HfZrCN (P4/mmm) | DFT (PBE) (remark: without LO-TO splitting) | top optical phonon 538 cm⁻¹